Crystal  Symmetry  System  Functional  Remark  Result
NbSn2  I4/mcm  -  DFT (PBEsol)  -  electronic DOS in a window of about ±0.2 eV centered on the Fermi energy 0.636 states/eV per atom
AgCaYZn  P4mm  -  DFT (r2SCAN)  doubtful  electronic DOS in a window of about ±0.2 eV centered on the Fermi energy 0.567 states/eV per atom
MoSiTi  Fmmm  with the lattice vectors of ZrMoSi  optB88-vdW  -  electronic DOS in a window of about ±0.2 eV centered on the Fermi energy 1.024 states/eV per atom
TaW  Fd3̄m  -  r2SCAN+SOC  -  electronic DOS in a window of about ±0.2 eV centered on the Fermi energy 0.750 states/eV per atom
HfPtZn  Cmcm  -  HSE03  -  electronic DOS in a window of about ±0.2 eV centered on the Fermi energy 0.276 states/eV per atom
AlCuTe₂  R3m  under uniaxial strain of +1.5% in the [11̄00] direction  DFT (r2SCAN)  -  electronic DOS in a window of about ±0.2 eV centered on the Fermi energy 0.056 states/eV per atom; energy relative to the unstrained structure 1.245 meV/atom; uniaxial stress σ (positive in tension) 0.970 GPa
LaSc  P6̄m2  -  MN15-L  -  electronic DOS in a window of about ±0.2 eV centered on the Fermi energy 1.945 states/eV per atom; average Fermi velocity 2.281 10⁵ m/s
AlMo₅  Cmmm  -  r2SCAN+SOC  -  electronic DOS in a window of about ±0.2 eV centered on the Fermi energy 0.898 states/eV per atom
BaLaO₆Sc₂  Fm3̄m  -  OFR2  -  electronic DOS in a window of about ±0.2 eV centered on the Fermi energy 0.765 states/eV per atom
Ge₃MoSiTi  C2  -  MS0  -  electronic DOS in a window of about ±0.2 eV centered on the Fermi energy 0.408 states/eV per atom
CuNb₅  Cmmm  -  DFT (PBEsol)  -  electronic DOS in a window of about ±0.2 eV centered on the Fermi energy 0.814 states/eV per atom; Hill shear modulus 48.79 GPa; Hill-averaged Young's modulus 134.3 GPa; Poisson's ratio (Hill) 0.376; longitudinal sound velocity vl (polycrystalline) 5.302 km/s; polycrystalline shear wave velocity 2.363 km/s
LuZr3  P4/mmm  -  r2SCAN-L  -  electronic DOS in a window of about ±0.2 eV centered on the Fermi energy 1.452 states/eV per atom; average Fermi velocity 2.530 10⁵ m/s